r²SCAN gives Li2Ag2O3 in I-4m2 a formation enthalpy of -0.9 eV per atom.
r²SCAN+U+rVV10 gives the manganese titanium bromide MnTi<sub>2</sub>Br<sub>6</sub> in #162 a layer exfoliation energy of 12.5 meV Å⁻².
r²SCAN predicts that the tantalum osmium germanide Ta<sub>4</sub>Os<sub>2</sub>Ge<sub>3</sub> in #38 has a V/N of 16 Å^3/atom.
r²SCAN predicts that Cu<sub>3</sub>SiTe<sub>3</sub> in #148 has a calculated density of 4.95 g/cc and a crystal binding energy relative to isolated atoms of 3.20 eV per atom.